## the reaction Ti(C6H6)2(g) + SiH4(g) → TiSi(s) + 2 C6H6(g) + 2 H2(g)
optB88-vdW//rev-vdW-DF2 results
remark: this method missed its lab check, putting depositions too far uphill
reaction energy (electronic): -1.55 eV
ΔG_rxn (200 °C, each gas at 1 bar): -2.69 eV
ΔG_rxn (300 °C, each gas at 1 bar): -2.91 eV
ΔG_rxn (400 °C, each gas at 1 bar): -3.14 eV

## net deposition reaction ZrF4 (g) + 4⁄3 Si3H8 (g) -> ZrSi2 (s) + 2 SiF2 (g) + 16⁄3 H2 (g)
r2SCAN+rVV10//rev-vdW-DF2 results
remark: this method missed its lab check, putting depositions too far uphill
reaction energy (electronic): 2.22 eV
ΔG_rxn (200 °C, each gas at 1 bar): -0.63 eV
ΔG_rxn (300 °C, each gas at 1 bar): -1.16 eV
ΔG_rxn (400 °C, each gas at 1 bar): -1.69 eV

## reaction Ni(acac)2(g) + 2 BH3(g) → Ni(s) + 2 BH2OC(CH3)(CHC(CH3)(O))(g) + H2(g), acac: acetylacetonate
RPBE//rev-vdW-DF2 results
remark: this method missed its lab check, putting depositions too far uphill
reaction energy (electronic): -3.57 eV
ΔG_rxn (200 °C, each gas at 1 bar): -3.41 eV
ΔG_rxn (300 °C, each gas at 1 bar): -3.38 eV
ΔG_rxn (400 °C, each gas at 1 bar): -3.36 eV

## reaction 1/2 [Cu(iPr-amd)]2(g) + 2 Al(CH3)3(g) → CuAl(s) + Al(iPr-amd)(CH3)2(g) + 1/2 CH2CCH2(g) + 5/2 CH4(g), iPr-amd: N,N'-diisopropylacetamidinate
r2SCAN+rVV10//rev-vdW-DF2 results
remark: this method missed its lab check, putting depositions too far uphill
reaction energy (electronic): -3.01 eV
ΔG_rxn (200 °C, each gas at 1 bar): -3.51 eV
ΔG_rxn (300 °C, each gas at 1 bar): -3.62 eV
ΔG_rxn (400 °C, each gas at 1 bar): -3.72 eV

## reaction AlH3(N(CH3)3)(g) + 1/2 [NiCl2]2(g) → NiAl(s) + N(CH3)3(g) + 1/2 H2(g) + 2 HCl(g)
RPBE//rev-vdW-DF2 results
remark: this method missed its lab check, putting depositions too far uphill
reaction energy (electronic): -2.11 eV
ΔG_rxn (200 °C, each gas at 1 bar): -3.18 eV
ΔG_rxn (300 °C, each gas at 1 bar): -3.39 eV
ΔG_rxn (400 °C, each gas at 1 bar): -3.60 eV

## the reaction 2 MoCl5(g) + 10/3 (CH3)2NNH2(g) → Mo2N(s) + 10/3 CH3NCH2(g) + 7/6 N2(g) + 10 HCl(g)
optB88-vdW//rev-vdW-DF2 results
remark: this method missed its lab check, putting depositions too far uphill
reaction energy (electronic): 2.40 eV
ΔG_rxn (200 °C, each gas at 1 bar): -5.03 eV
ΔG_rxn (300 °C, each gas at 1 bar): -6.30 eV
ΔG_rxn (400 °C, each gas at 1 bar): -7.58 eV

## Ti(N(CH3)2)4(g) + 2SiH3N(CH3)2(g) = TiSi2(s) + 4HN(CH3)2(g) + 2CH3NCH2(g) + 2H2(g)
rev-vdW-DF2 results
remark: this method missed its lab check, putting depositions too far uphill
reaction energy (electronic): 2.65 eV
ΔG_rxn (200 °C, each gas at 1 bar): -0.57 eV
ΔG_rxn (300 °C, each gas at 1 bar): -1.21 eV
ΔG_rxn (400 °C, each gas at 1 bar): -1.86 eV

## reaction of CoH(PF3)4(g) with 2 O2(g) to give Co(s), 4 POF3(g) and 1/2 H2(g)
optB88-vdW//rev-vdW-DF2 results
remark: this method missed its lab check, putting depositions too far uphill
reaction energy (electronic): -9.01 eV
ΔG_rxn (200 °C, each gas at 1 bar): -9.88 eV
ΔG_rxn (300 °C, each gas at 1 bar): -10.05 eV
ΔG_rxn (400 °C, each gas at 1 bar): -10.21 eV

## reaction Pt(CH3)2(CO)2(g) + 7/2 O2(g) → Pt(s) + 2 CO2(g) + 2 CO(g) + 3 H2O(g)
rev-vdW-DF2 results
remark: this method missed its lab check, putting depositions too far uphill
reaction energy (electronic): -13.79 eV
ΔG_rxn (200 °C, each gas at 1 bar): -15.18 eV
ΔG_rxn (300 °C, each gas at 1 bar): -15.47 eV
ΔG_rxn (400 °C, each gas at 1 bar): -15.76 eV

## reaction 3 Mo((CH3)3CN)2(N(CH3)2)2(g) + 5 SiCl4(g) → Mo3Si(s) + 6 CH3C(CH2)CH3(g) + 6 CH3NCH2(g) + 4 SiCl2(g) + 3 N2(g) + 12 HCl(g)
RPBE//rev-vdW-DF2 results
remark: this method missed its lab check, putting depositions too far uphill
reaction energy (electronic): 20.01 eV
ΔG_rxn (200 °C, each gas at 1 bar): 0.44 eV
ΔG_rxn (300 °C, each gas at 1 bar): -3.13 eV
ΔG_rxn (400 °C, each gas at 1 bar): -6.70 eV

## reaction Ru(PhEt)(chd)(g) + 28 H2O(g) → Ru(s) + 14 CO2(g) + 37 H2(g), PhEt: ethylbenzene, chd: 1,3-cyclohexadiene
r2SCAN+rVV10//rev-vdW-DF2 results
remark: this method missed its lab check, putting depositions too far uphill
reaction energy (electronic): 15.88 eV
ΔG_rxn (200 °C, each gas at 1 bar): -1.97 eV
ΔG_rxn (300 °C, each gas at 1 bar): -4.32 eV
ΔG_rxn (400 °C, each gas at 1 bar): -6.78 eV

## reaction 6 AlH3(N(CH3)3)(g) + 2 WOF4(g) → W(s) + WO2F2(g) + 6 AlF(g) + 6 N(CH3)3(g) + 9 H2(g)
rev-vdW-DF2 results
remark: this method missed its lab check, putting depositions too far uphill
reaction energy (electronic): 3.83 eV
ΔG_rxn (200 °C, each gas at 1 bar): -5.71 eV
ΔG_rxn (300 °C, each gas at 1 bar): -7.56 eV
ΔG_rxn (400 °C, each gas at 1 bar): -9.41 eV

## the reaction TaCp(CO)4(g) + 2 SiH3N(CH3)2(g) → TaSi2(s) + 2 CH3NCH2(g) + 5/2 C2H4(g) + 4 CO(g) + 3/2 H2(g)
optB88-vdW//rev-vdW-DF2 results
remark: this method missed its lab check, putting depositions too far uphill
reaction energy (electronic): 5.37 eV
ΔG_rxn (200 °C, each gas at 1 bar): 0.28 eV
ΔG_rxn (300 °C, each gas at 1 bar): -0.71 eV
ΔG_rxn (400 °C, each gas at 1 bar): -1.69 eV

## the reaction Co(CH2CHCH2)(CO)3(g) + 2 SiH2I2(g) → CoSi2(s) + 3/2 C2H2(g) + 3 CO(g) + 3 H2(g) + 2 I2(g)
optB88-vdW//rev-vdW-DF2 results
remark: this method missed its lab check, putting depositions too far uphill
reaction energy (electronic): 6.98 eV
ΔG_rxn (200 °C, each gas at 1 bar): 2.47 eV
ΔG_rxn (300 °C, each gas at 1 bar): 1.65 eV
ΔG_rxn (400 °C, each gas at 1 bar): 0.83 eV

## reaction 4/5 Ti5Si3(s) + TiCl4(g) → 3/5 Ti5Si4(s) + 2 TiCl2(s)
rev-vdW-DF2 results
remark: this method missed its lab check, putting depositions too far uphill
reaction energy (electronic): -1.48 eV
ΔG_rxn (200 °C, each gas at 1 bar): -0.27 eV
ΔG_rxn (300 °C, each gas at 1 bar): -0.03 eV
ΔG_rxn (400 °C, each gas at 1 bar): 0.20 eV

## reaction Ni(tmeda)Cl2(g) → Ni(s) + 5/2 C(s) + N2(g) + 7/2 CH4(g) + 2 HCl(g), tmeda: tetramethylethylenediamine
rev-vdW-DF2 results
remark: this method missed its lab check, putting depositions too far uphill
reaction energy (electronic): -0.95 eV
ΔG_rxn (200 °C, each gas at 1 bar): -5.45 eV
ΔG_rxn (300 °C, each gas at 1 bar): -6.25 eV
ΔG_rxn (400 °C, each gas at 1 bar): -7.05 eV

## balanced reaction MoI4(g) + 10/3 SiH3N(CH3)2(g) → MoSi2(s) + 4/3 SiI3N(CH3)2(g) + 2 CH3NCH2(g) + 6 H2(g)
RPBE//rev-vdW-DF2 results
remark: this method missed its lab check, putting depositions too far uphill
reaction energy (electronic): -0.44 eV
ΔG_rxn (200 °C, each gas at 1 bar): -3.46 eV
ΔG_rxn (300 °C, each gas at 1 bar): -3.99 eV
ΔG_rxn (400 °C, each gas at 1 bar): -4.52 eV

## reaction 5 Mo(N(CH3)2)4(g) + 3 SiH3CH3(g) → Mo5Si3(s) + 20 CH3NCH2(g) + 13 H2(g) + 3 CH4(g)
RPBE//rev-vdW-DF2 results
remark: this method missed its lab check, putting depositions too far uphill
reaction energy (electronic): 7.66 eV
ΔG_rxn (200 °C, each gas at 1 bar): -14.50 eV
ΔG_rxn (300 °C, each gas at 1 bar): -18.43 eV
ΔG_rxn (400 °C, each gas at 1 bar): -22.37 eV

## reaction 3 Ni(s) + SiH4(g) → Ni3Si(s) + 2 H2(g)
optB88-vdW//rev-vdW-DF2 results
remark: not checked against measurements
reaction energy (electronic): -1.74 eV
ΔG_rxn (200 °C, each gas at 1 bar): -2.27 eV
ΔG_rxn (300 °C, each gas at 1 bar): -2.37 eV
ΔG_rxn (400 °C, each gas at 1 bar): -2.48 eV

## reaction 5 Ti(CH3CH(CH3)O)4(g) + 3 SiH4(g) → Ti5Si3(s) + 20 CH3C(CH3)O(g) + 16 H2(g)
optB88-vdW//rev-vdW-DF2 results
remark: this method missed its lab check, putting depositions too far uphill
reaction energy (electronic): 30.94 eV
ΔG_rxn (200 °C, each gas at 1 bar): 7.10 eV
ΔG_rxn (300 °C, each gas at 1 bar): 2.90 eV
ΔG_rxn (400 °C, each gas at 1 bar): -1.31 eV

## reaction 19/16 Mo5Si3(s) + MoF5(g) → 37/16 Mo3Si(s) + 5/4 SiF4(g)
RPBE//rev-vdW-DF2 results
remark: this method missed its lab check, putting depositions too far uphill
reaction energy (electronic): -4.34 eV
ΔG_rxn (200 °C, each gas at 1 bar): -4.19 eV
ΔG_rxn (300 °C, each gas at 1 bar): -4.16 eV
ΔG_rxn (400 °C, each gas at 1 bar): -4.13 eV

## reaction Ir(acac)(CO)2(g) + 3/2 N2H4(g) → Ir(s) + 3 HCN(g) + 4 CO(g) + 5 H2(g), acac: acetylacetonate
rev-vdW-DF2 results
remark: this method missed its lab check, putting depositions too far uphill
reaction energy (electronic): 8.06 eV
ΔG_rxn (200 °C, each gas at 1 bar): 0.13 eV
ΔG_rxn (300 °C, each gas at 1 bar): -1.20 eV
ΔG_rxn (400 °C, each gas at 1 bar): -2.54 eV

## the reaction Sc(acac)3(g) + SiH2Cl2(g) → ScSi(s) + 9/4 CH3C(O)CHCCH2(g) + 15/4 CO(g) + 15/4 H2(g) + 2 HCl(g), acac: acetylacetonate
r2SCAN+rVV10//rev-vdW-DF2 results
remark: this method missed its lab check, putting depositions too far uphill
reaction energy (electronic): 17.61 eV
ΔG_rxn (200 °C, each gas at 1 bar): 9.33 eV
ΔG_rxn (300 °C, each gas at 1 bar): 7.87 eV
ΔG_rxn (400 °C, each gas at 1 bar): 6.42 eV

## net deposition reaction 4 Ti(CH3)Cl3(gas) + Al(CH3)3(gas) = TiAl(solid) + 3 TiCl4(gas) + 7 CH3(gas)
r2SCAN+rVV10//rev-vdW-DF2 results
remark: this method missed its lab check, putting depositions too far uphill
reaction energy (electronic): 10.81 eV
ΔG_rxn (200 °C, each gas at 1 bar): 7.30 eV
ΔG_rxn (300 °C, each gas at 1 bar): 6.68 eV
ΔG_rxn (400 °C, each gas at 1 bar): 6.07 eV

## reaction Rh(acac)3(g) + SiHCl3(g) + 5/2 H2(g) → RhSi(s) + 3 CH3CCH(g) + 3 CH2CO(g) + 3 HCl(g) + 3 H2O(g), acac: acetylacetonate
RPBE//rev-vdW-DF2 results
remark: this method missed its lab check, putting depositions too far uphill
reaction energy (electronic): 7.66 eV
ΔG_rxn (200 °C, each gas at 1 bar): 0.90 eV
ΔG_rxn (300 °C, each gas at 1 bar): -0.40 eV
ΔG_rxn (400 °C, each gas at 1 bar): -1.69 eV

## reaction Zr(N(CH3)2)3Cp(g) + 13/2 Al(CH3)3(g) → ZrAl3(s) + 7/2 Al(CH3)2Cp(g) + 3 CH3NCH2(g) + 14 H2(g)
optB88-vdW//rev-vdW-DF2 results
remark: this method missed its lab check, putting depositions too far uphill
reaction energy (electronic): 10.46 eV
ΔG_rxn (200 °C, each gas at 1 bar): 2.00 eV
ΔG_rxn (300 °C, each gas at 1 bar): 0.72 eV
ΔG_rxn (400 °C, each gas at 1 bar): -0.59 eV

## overall deposition reaction MoF6(g) + 3/2 Si2H6(g) → Mo(s) + 3 SiF2(g) + 9/2 H2(g)
r2SCAN+rVV10//rev-vdW-DF2 results
remark: this method missed its lab check, putting depositions too far uphill
reaction energy (electronic): -1.21 eV
ΔG_rxn (200 °C, each gas at 1 bar): -4.69 eV
ΔG_rxn (300 °C, each gas at 1 bar): -5.35 eV
ΔG_rxn (400 °C, each gas at 1 bar): -6.01 eV

## the reaction 12 HfCpCl3(g) + SiCl4(g) → Hf2Si(s) + 10 HfCl4(g) + 30 C2H2(g)
r2SCAN+rVV10//rev-vdW-DF2 results
remark: this method missed its lab check, putting depositions too far uphill
reaction energy (electronic): 79.86 eV
ΔG_rxn (200 °C, each gas at 1 bar): 55.35 eV
ΔG_rxn (300 °C, each gas at 1 bar): 50.87 eV
ΔG_rxn (400 °C, each gas at 1 bar): 46.36 eV

## the reaction 2 Ni(CH2CHCH2)Cp(g) + 17/2 [AlH(CH3)2]2(g) → Ni2Al3(s) + 2 Al(CH2CHCH2)(CH3)2(g) + 2 AlCp(g) + 10 Al(CH3)3(g) + 17/2 H2(g)
rev-vdW-DF2 results
remark: this method missed its lab check, putting depositions too far uphill
reaction energy (electronic): 2.71 eV
ΔG_rxn (200 °C, each gas at 1 bar): -6.02 eV
ΔG_rxn (300 °C, each gas at 1 bar): -7.69 eV
ΔG_rxn (400 °C, each gas at 1 bar): -9.36 eV

## reaction RuCp2(g) + 15/4 Al(CH3)3(g) → RuAl(s) + 11/4 AlCp(g) + 15/2 CH4(g)
r2SCAN+rVV10//rev-vdW-DF2 results
remark: this method missed its lab check, putting depositions too far uphill
reaction energy (electronic): -1.61 eV
ΔG_rxn (200 °C, each gas at 1 bar): -3.91 eV
ΔG_rxn (300 °C, each gas at 1 bar): -4.39 eV
ΔG_rxn (400 °C, each gas at 1 bar): -4.84 eV

## reaction [Al(N(CH3)2)3]2(g) + 1/2 [RhCl(CO)2]2(g) → RhAl(s) + Al(N(CH3)2)2Cl(g) + 4 CH3NCH2(g) + 2 CO(g) + 2 H2(g)
r2SCAN+rVV10//rev-vdW-DF2 results
remark: this method missed its lab check, putting depositions too far uphill
reaction energy (electronic): 6.77 eV
ΔG_rxn (200 °C, each gas at 1 bar): 0.30 eV
ΔG_rxn (300 °C, each gas at 1 bar): -0.86 eV
ΔG_rxn (400 °C, each gas at 1 bar): -2.02 eV

## reaction Rh(hfac)(CO)2(g) + 1/2 N2H4(g) → Rh(s) + 2 CF3CHO(g) + HCN(g) + 2 CO(g), hfac: hexafluoroacetylacetonate
RPBE//rev-vdW-DF2 results
remark: this method missed its lab check, putting depositions too far uphill
reaction energy (electronic): 2.73 eV
ΔG_rxn (200 °C, each gas at 1 bar): -0.41 eV
ΔG_rxn (300 °C, each gas at 1 bar): -1.00 eV
ΔG_rxn (400 °C, each gas at 1 bar): -1.58 eV